Computed values

r2SCAN meta-GGA run on amorphous oxide with a metal composition of In:Ga:Zn = 3:1:2, O atom (neighbours Zn at 1.87 Å (which has 3 O), Ga at 1.87 Å (5 O), In at 2.08 Å (5 O); 2.66 Å from the defect) at an O vacancy holding one H (charge +1; as H on metal; the missing O was bonded to 3 In and 1 Zn; nearest metals Zn at 2.0 Å, In at 2.2 Å, In at 2.5 Å, In at 2.5 Å and In at 3.6 Å) (remark: such values missed their lab check; a learned potential made the glass) finished: ¹⁷O C_Q = 5.61 MHz, electric field gradient asymmetry parameter = 0.61
CCSD(T)//ωB97X-D3(BJ) run on the gas-phase protolysis RhCl(PF3)2 + HI → RhI(PF3)2 + HCl (remark: the same calculation in ωB97M-V missed its lab check on transition metals' reaction enthalpies) finished: ΔH of reaction at 298 K = -38.3 kJ mol⁻¹
rev-vdW-DF2 run on reaction WH2(Cp)* → WH(Cp)* + H* on W(110) (remark: this method missed its lab check) finished: ETS − EIS, with the adsorbed reactant as initial state = 0.21 eV
vdW-DF2 run on NH2 adsorbed on a bare TiN(100) slab, non-dissociative adsorption, θ = 0.86 nm⁻² (remark: the same calculation in r2SCAN+rVV10 missed its lab check) finished: ΔE_ads (negative means binding) = -2.85 eV